Simulation summary

Compound, Space group, System, Theory, Remark, Surface formation energy [J/m^2]
hexagonal Ni4CaB, P6/mmm, "(21-30) slab, spin-restricted", DFT-r2SCAN, -, 2.01
triclinic V2SiO5, P-1, (100) slab, DFT-r2SCAN, -, 1.27
cubic ReTeSe, F-43m, (311) slab, DFT-r2SCAN, may be polar, 0.74
rhombohedral ZrHf3O, R3, (11-26) slab, DFT-r2SCAN, -, 1.94